Computed values

| crystal | case | functional | remark | D(0 K) [eV] |
|---|---|---|---|---|
| gas-phase dissociation BF3(NCMe)⁺ (in loosely held pieces) → BF3⁺ + MeCN | NCMe: acetonitrile | ωB97M-V//ωB97X-D3(BJ) | not checked against measurements; unsure, as CCSD(T) disagrees | 3.61 |
| gas-phase fragmentation of the GeHFCl$_2$⁻ anion to F⁻ and neutral GeHCl$_2$ | - | ωB97M-V//ωB97X-D3(BJ) | not checked against measurements | 3.21 |
| removal of one neutral chlorine atom from SiCl(NH$_2$)$_3$⁺ in vacuum to leave Si(NH$_2$)$_3$⁺ | - | ωB97M-V//ωB97X-D3(BJ) | not checked against measurements | 1.43 |
| the gas-phase dissociation TiMeF3⁻ → TiF3 + CH3⁻ | - | ωB97M-V//ωB97X-D3(BJ) | not checked against measurements | 3.71 |
| the gas-phase dissociation GaMeEt⁺ → GaMe + C2H5⁺ | - | ωB97M-V//ωB97X-D3(BJ) | not checked against measurements | 3.33 |
| CO elimination from gaseous CoI(CO)$_3$⁺ yielding CoI(CO)$_2$⁺ | - | ωB97M-V//ωB97X-D3(BJ) | not checked against measurements; a ground state's spin is unsure | 0.99 |
| gas-phase dissociation C2H3F⁺ → CH2=CF + H⁺ | parent molecule: fluoroethylene | ωB97M-V//ωB97X-D3(BJ) | not checked against measurements | 8.17 |
| removal of one neutral fluorine atom from MoHF⁺ in vacuum to leave MoH⁺ | - | ωB97M-V//ωB97X-D3(BJ) | not checked against measurements | 4.13 |
| gas-phase dissociation MeSO3H⁺ → SO2(OH) + CH3⁺ | parent molecule: methanesulfonic acid | ωB97M-V//ωB97X-D3(BJ) | not checked against measurements | 2.20 |
| gas-phase dissociation InCl2(NHtBu)⁺ → InCl2 + NHtBu⁺ (rearranged) | - | ωB97M-V//ωB97X-D3(BJ) | not checked against measurements; the ion is at best metastable | -0.66 |
| the gas-phase dissociation Te(tBu)F⁺ → TeF + tBu⁺ | - | ωB97M-V//ωB97X-D3(BJ) | not checked against measurements | 0.62 |
| gas-phase dissociation ZrMe(OMe)⁻ → Zr(OMe)⁻ + CH3 | - | ωB97M-V//ωB97X-D3(BJ) | not checked against measurements | 3.11 |
| gas-phase dissociation CH2FCH=CH2⁻ (in loosely held pieces) → CHFCHCH2⁻ + H | parent molecule: 3-fluoropropene | ωB97M-V//ωB97X-D3(BJ) | not checked against measurements; the ion is at best metastable | 2.78 |
| gas-phase dissociation MoO2(Me-amd)2⁺ → MoO2(Me-amd) + Me-amd⁺ (rearranged) | Me-amd: N,N'-dimethylacetamidinato | ωB97M-V//ωB97X-D3(BJ) | not checked against measurements | 3.54 |
| gas-phase dissociation ZnMe(NEtMe)⁻ → Zn(NEtMe) + CH3⁻ | - | ωB97M-V//ωB97X-D3(BJ) | not checked against measurements; the ion is at best metastable | 2.86 |
| H atom loss from gas-phase GaH$_2$I⁻ to give GaHI⁻ | - | ωB97M-V//ωB97X-D3(BJ) | not checked against measurements | 1.96 |
| gas-phase fragmentation of the TiCl$_2$(NH$_2$)$_2$⁻ anion to Cl⁻ and neutral TiCl(NH$_2$)$_2$ | - | ωB97M-V//ωB97X-D3(BJ) | not checked against measurements; unsure, as CCSD(T) disagrees | 2.24 |
| gas-phase dissociation ReO(NMe2)⁺ → ReO⁺ + NMe2 | - | ωB97M-V//ωB97X-D3(BJ) | not checked against measurements; a ground state's spin is unsure | 5.02 |
| the gas-phase dissociation SiMe3(tBu)⁺ → SiMe2(tBu)⁺ + CH3 | - | ωB97M-V//ωB97X-D3(BJ) | not checked against measurements | 1.69 |
| gas-phase dissociation CF3CHFCF3⁺ → i-C3F7⁺ + H | parent molecule: 1,1,1,2,3,3,3-heptafluoropropane | ωB97M-V//ωB97X-D3(BJ) | not checked against measurements | 1.99 |
| gas-phase dissociation GeH(vinyl)⁺ (rearranged) → Ge(vinyl)⁺ + H | - | ωB97M-V//ωB97X-D3(BJ) | not checked against measurements | 2.41 |
| gas-phase fragmentation of the SiH$_2$(NiPr$_2$)⁻ anion to SiH$_2$⁻ and neutral NiPr$_2$ | - | ωB97M-V//ωB97X-D3(BJ) | not checked against measurements | 3.00 |
| gas-phase dissociation AlMe2(AsH3)⁻ → AlMe(AsH3) + CH3⁻ | - | ωB97M-V//ωB97X-D3(BJ) | not checked against measurements | 2.67 |
| OH elimination from gaseous ZnH(OH)⁺ yielding ZnH⁺ | - | ωB97M-V//ωB97X-D3(BJ) | not checked against measurements | 1.55 |
| gas-phase dissociation ZnH(vinyl)⁺ → ZnH⁺ + C2H3 | - | ωB97M-V//ωB97X-D3(BJ) | not checked against measurements | 2.10 |
| gas-phase dissociation SiH(OEt)⁻ → SiH⁻ + OEt | - | ωB97M-V//ωB97X-D3(BJ) | not checked against measurements; a structure keeps a stray imaginary mode | 3.78 |
| the gas-phase dissociation SiPhCl3⁻ → SiPhCl2⁻ + Cl | - | ωB97M-V//ωB97X-D3(BJ) | not checked against measurements | 2.71 |
| Cu⁺ + F dissociation channel of isolated CuF⁺ | - | ωB97M-V//ωB97X-D3(BJ) | not checked against measurements; the double hybrid and the other functionals disagree | 1.55 |
| the gas-phase dissociation BMe2(OCH2CF3)⁺ → BMe2 + OCH2CF3⁺ (rearranged) | - | ωB97M-V//ωB97X-D3(BJ) | not checked against measurements | 3.81 |
| the gas-phase dissociation TaCl3(OEt)⁺ → TaCl3⁺ + OEt | - | ωB97M-V//ωB97X-D3(BJ) | not checked against measurements; a structure keeps a stray imaginary mode | 5.69 |
| the gas-phase dissociation GeCl2(OtBu)⁺ → GeCl2 + OtBu⁺ (rearranged) | - | ωB97M-V//ωB97X-D3(BJ) | not checked against measurements; the ion is at best metastable | -0.18 |
| gas-phase fragmentation of the SnClI⁻ anion to I⁻ and neutral SnCl | - | ωB97M-V//ωB97X-D3(BJ) | not checked against measurements | 1.45 |